First-principles data

CdCuAgSiTe4 (101) surface (I-4); r²SCAN+rVV10; surface energy: 0.49 J/m2
Bi3OTe3 (12-31) surface (P63/m); r²SCAN+rVV10; surface energy: 0.40 J/m2
Ga2Pt2Ca3 (100) surface (Pbcm); r2SCAN meta-GGA; surface energy: 0.83 J/m2
AlMoHf (100) surface (Imma); r2SCAN meta-GGA; surface energy: 2.35 J/m2
Zr3N2 (11-26) surface (R-3c); r²SCAN+rVV10; surface energy: 2.45 J/m2
InCuSeS (012) surface (I212121); r²SCAN+rVV10; surface energy: 0.64 J/m2
Ag2Pd3S (100) surface (P4132); r2SCAN meta-GGA; surface energy: 0.98 J/m2
ordered Cd0.25Zn0.75Se (001) surface (I-42m); r²SCAN+rVV10; surface energy: 0.66 J/m2
PtYSb (110) surface (F-43m); r²SCAN+rVV10; surface energy: 1.45 J/m2
CuPt2S4 (P2/m), (001) surface; r2SCAN meta-GGA; surface energy: 0.71 J/m2
RuLa16O16Se3S8 (10-1) surface (Cm); r2SCAN meta-GGA (remark: may be polar); surface energy: 0.69 J/m2
Mo2Sc3Si3 (11-20) surface (P63/mcm); r2SCAN meta-GGA; surface energy: 2.02 J/m2
NbHfSb (001) surface (I4/mmm); r2SCAN meta-GGA; surface energy: 0.99 J/m2
Hf2Ge (321) surface (I4/mcm); r2SCAN meta-GGA; surface energy: 2.28 J/m2
Al2Ir (100) surface (Pnma); r2SCAN meta-GGA; surface energy: 1.88 J/m2
AlCu2Se3 (110) surface (Cc); r2SCAN meta-GGA; surface energy: 0.47 J/m2
ZnMgCaP2 (01-12) surface (P3m1); r2SCAN meta-GGA; surface energy: 0.82 J/m2
CaPdTeO6 (P-31c), (10-12) surface; r2SCAN meta-GGA; surface energy: 1.19 J/m2
L12 GaFe3 (100) surface; r2SCAN meta-GGA; surface energy: 2.22 J/m2
Sc6O (11-21) surface (P-31m); r²SCAN+rVV10; surface energy: 1.41 J/m2
W24Mo7Sn (Fm-3m), (110) surface; r2SCAN meta-GGA; surface energy: 3.24 J/m2
NiMg2La (112) surface (Cmcm), without spin polarization; r2SCAN meta-GGA; surface energy: 0.95 J/m2
BiIn4Te2 (103) surface (I41/amd); r²SCAN+rVV10; surface energy: 0.36 J/m2
Hf15CrO32 (100) surface (P1); r2SCAN meta-GGA; surface energy: 1.71 J/m2
skutterudite Ru4SrSb12 (310) surface; r2SCAN meta-GGA; surface energy: 0.93 J/m2
Gd24BiGa7O48 (Cm), (11-1) surface; r2SCAN meta-GGA; surface energy: 1.17 J/m2
ZrGeTe (001) surface (P4/nmm); r²SCAN+rVV10; surface energy: 0.25 J/m2
CuAs2O6 (001) surface (C2/m); r2SCAN meta-GGA; surface energy: 0.73 J/m2
ThGe2 (Cmmm), (130) surface; r²SCAN+rVV10; surface energy: 1.22 J/m2
Be3Co4Ti (100) surface (P4/mmm), without spin polarization; r2SCAN meta-GGA; surface energy: 2.92 J/m2
Ni3B (021) surface (Pnma), without spin polarization; DFT (PBEsol); surface energy: 2.71 J/m2